First-principles data

1. monoclinic Co2SbAsSe2 (space group #4): r2SCAN+rVV10 mean electron effective mass 1.60 m_e
2. delafossite CuInO2 (space group #166), shear strain of +2.4% between the [11-20] and [1-100] directions: r2SCAN lowest optical phonon at the zone centre (negative if imaginary) 127.2 cm⁻¹
3. CsInRuH6 (space group P312): DD-PBE0 calculated band gap 3.99 eV
4. rhombohedral Cd6ZnTe7 (space group #160): PET-OMat-S (machine-learned potential) lowest optical phonon at the zone centre (negative if imaginary) 16.61 cm⁻¹
5. Pb4S2SeTe (space group P4mm): DD-RSH-CAM calculated band gap 0.61 eV
6. hexagonal MgScRh (space group #189): PBEsol volume 17.9 Å³/atom
7. tetragonal LaRh2B2P (space group #139): PBEsol bulk modulus 158 GPa
8. hexagonal FeGe, (10-10) plane strained biaxially by +1.5%: MACE-MPA-0 (machine-learned potential) lowest optical phonon at the zone centre (negative if imaginary) 113.6 cm⁻¹